First-principles data

Within PBE, a neutral N monovacancy (V_{N}) (site 1 of 4) in monoclinic GeSi2N4 in P2_1/m, no. 11 (28-atom cell, μ_i = μ_i(pure element)) (remark: doubtful: it includes the strain energy of another functional's geometry) is found to have an energy of formation of 4.11 eV. A neutral W-on-Mo antisite (W_{Mo}) (site 3 of 3) in orthorhombic tungsten molybdenum sulfide WMo3S8 in Pmm2, no. 25 (24-atom cell, μ_i = μ_i(pure element)) was studied in PBE+D3(BJ), where its energy of formation equals 0.16 eV. Within r2SCAN, a neutral Zr monovacancy (V_{Zr}) in tetragonal hafnium zirconium oxide Hf3ZrO8 in P-42m, no. 111 (48-atom cell, μ_i = μ_i(pure element)) is found to have an energy of formation of 14.73 eV. Within vdW-DF2, a neutral O monovacancy (V_{O}) (site 5 of 6) in trigonal lanthanum yttrium oxide La3YO6 in P3m1, no. 156 (40-atom cell, μ_i = μ_i(pure element)) (remark: doubtful: it includes the strain energy of another functional's geometry) is found to have an energy of formation of 7.19 eV. A neutral Te monovacancy (V_{Te}) (site 3 of 6) in trigonal Bi2SbTe3 in P3m1, no. 156 (36-atom cell, μ_i = μ_i(pure element)) was studied in PBE+D3(BJ) (remark: doubtful), where its energy of formation equals 1.95 eV. Within MACE-MPA-0 (machine-learned potential), a neutral H vacancy in CsCaH3 in R-3m (under -1% of biaxial strain in the (111) plane (on the ordered crystal's own axes), 45-atom cell, from the pure elements) is found to have an energy of formation of 0.59 eV. Within MACE-MPA-0 (machine-learned potential), a neutral H interstitial in spinel CdIn2O4 in Fd-3m (28-atom cell, from the pure elements) is found to have an energy of formation of 0.27 eV. Within PET-OMAD-S (machine-learned potential), a neutral Ru monovacancy (V_{Ru}) in tetragonal ruthenia in P4_2/mnm, no. 136 (+1% biaxial (001) strain, 24-atom supercell, Ru-rich conditions) is found to have an energy of formation of 3.20 eV. A neutral O monovacancy (v_{O}) (site 1 of 5) in monoclinic niobium vanadium oxide NbVO5 in Cc, no. 9 (28-atom cell, μ_i = μ_i(pure element)) was studied in PBE (remark: doubtful), where its energy of formation equals 3.56 eV. Within SCAN, a neutral Sn monovacancy (V_{Sn}) (site 3 of 3) in monoclinic copper tin oxide CuSnO2 in Pm, no. 6 (24-atom cell, μ_i = μ_i(pure element)) (remark: doubtful: it includes the strain energy of another functional's geometry) is found to have an energy of formation of 3.01 eV. A neutral Ga monovacancy (V_{Ga}) (site 1 of 3) in monoclinic gallium aluminum nitride GaAlN2 in Cm, no. 8 (24-atom cell, μ_i = μ_i(pure element)) was studied in PBEsol, where its energy of formation equals 7.62 eV. A neutral Co monovacancy (V_{Co}) in cubic cobalt sulfoantimonide in P2_13, no. 198 (24-atom cell, μ_i = μ_i(pure element)) was studied in MS2 (remark: doubtful: it includes the strain energy of another functional's geometry), where its energy of formation equals 2.80 eV. A neutral Al monovacancy (V_{Al}) (site 1 of 2) in orthorhombic indium aluminum nitride InAl2N3 in Cmc2_1, no. 36 (24-atom cell, μ_i = μ_i(pure element)) was studied in r2SCAN, where its energy of formation equals 8.97 eV. Within MACE-MPA-0 (machine-learned potential), a neutral Te monovacancy (V_{Te}) in monoclinic Ba2OTe in C2/m, no. 12 (biaxially strained by +0.75% in the (11-20) plane (ordered-cell indices), supercell of 36 atoms, chemical potentials of the pure elements) is found to have an energy of formation of 2.22 eV. Within PBE, a neutral Ge monovacancy (V_{Ge}) in tetragonal zirconium orthogermanate in I4_1/a, no. 88 (24-atom cell, μ_i = μ_i(pure element)) (remark: doubtful: it includes the strain energy of another functional's geometry) is found to have an energy of formation of 10.58 eV. Within LDA, a neutral Mo-on-Se antisite (Mo_{Se}) in hexagonal Mo2S3Se in P-6m2, no. 187 (36-atom cell, μ_i = μ_i(pure element)) (remark: doubtful: it includes the strain energy of another functional's geometry) is found to have an energy of formation of 5.00 eV. Within PBEsol, a neutral Si monovacancy (v_{Si}) (site 4 of 7) in monoclinic VW4Ge3Si7 in Cm, no. 8 (30-atom cell, μ_i = μ_i(pure element)) is found to have an energy of formation of 2.96 eV. Neutral interstitial Cu (Cu_{i}) in trigonal Si3CGe2 in P3m1, no. 156 (36-atom cell, μ_i = μ_i(pure element)) was studied in r2SCAN (remark: doubtful: it includes the strain energy of another functional's geometry), where its energy of formation equals -0.57 eV. A neutral Ge-on-Si antisite (Ge_{Si}) (site 2 of 10) in monoclinic Ge2Si5 in Cm, no. 8 (silicon-rich, 42 atoms/cell) was studied in LDA (remark: doubtful: it includes the strain energy of another functional's geometry), where its energy of formation equals -0.04 eV. Within MS2, a neutral P vacancy (next to 2 B) in B3AlP4 in P-4m2 (32-atom cell, from the pure elements) (remark: doubtful: it includes the strain energy of another functional's geometry) is found to have an energy of formation of 3.09 eV. A neutral Al-on-Ga antisite in Al2GaAs3 in Cc (36-atom cell, from the pure elements) was studied in PBEsol, where its energy of formation equals -0.26 eV. Within PET-OMAD-S (machine-learned potential), a neutral Ca monovacancy (V_{Ca}) (next to 6 Ge) in hexagonal calcium gallium germanide CaGaGe in P6_3/mmc, no. 194 (36-atom cell, μ_i = μ_i(pure element)) is found to have an energy of formation of 2.67 eV. Within PET-MAD-S 1.6+D3(BJ) (machine-learned potential), a neutral Se-on-S antisite (Se_{S}) in rhombohedral Al2SeS in R3m, no. 160 (28-atom cell, μ_i = μ_i(pure element)) is found to have an energy of formation of 0.46 eV. Within PET-OMat-S (machine-learned potential), a neutral C monovacancy (V_{C}) (next to 3 Ta and 1 W) in trigonal TaWSi2C4 in P3m1, no. 156 (32-atom cell, μ_i = μ_i(pure element)) is found to have an energy of formation of 0.25 eV. A neutral C monovacancy (V_{C}) (site 1 of 4) in orthorhombic zirconium tantalum carbide ZrTa2C3 in Pmmm, no. 47 (24-atom cell, μ_i = μ_i(pure element)) was studied in PET-OMAD-S (machine-learned potential), where its energy of formation equals 1.01 eV. A neutral Ag monovacancy (V_{Ag}) (site 2 of 2) in tetragonal Mg-Ag compound MgAg3 in I4/mmm, no. 139 (silver-rich, 32 atoms/cell) was studied in PET-MAD-S 1.6 (machine-learned potential), where its energy of formation equals 0.82 eV. A neutral C monovacancy (V_{C}) (site 3 of 4) in monoclinic hafnium tantalum carbide HfTa2C3 in P2/m, no. 10 (24-atom cell, μ_i = μ_i(pure element)) was studied in LAK (remark: doubtful: it includes the strain energy of another functional's geometry), where its energy of formation equals 1.14 eV. A neutral C monovacancy (V_{C}) in trigonal Ge3C in P3m1, no. 156 (germanium-rich, 36 atoms/cell) was studied in SCAN (remark: doubtful: it includes the strain energy of another functional's geometry), where its energy of formation equals -0.67 eV. A neutral Ti monovacancy (V_{Ti}) in rutile titanium(IV) oxide in P4_2/mnm, no. 136 (oxygen-rich, 24 atoms/cell) was studied in PBEsol, where its energy of formation equals 5.86 eV. Within MACE-MPA-0 (machine-learned potential), a neutral S-on-Pt antisite (S_{Pt}) in a sheet of platinum disulphide (platinum-rich, 36 atoms/cell) is found to have an energy of formation of 2.46 eV. A neutral O monovacancy (V_{O}) in magnesium monoxide (magnesium-rich, 54 atoms/cell) was studied in r2SCAN, where its energy of formation equals 1.46 eV. A neutral N monovacancy (V_{N}) (site 2 of 4) in monoclinic Hf2Zr3CN4 in Cm, no. 8 (30-atom cell, μ_i = μ_i(pure element)) was studied in r2SCAN, where its energy of formation equals 3.69 eV.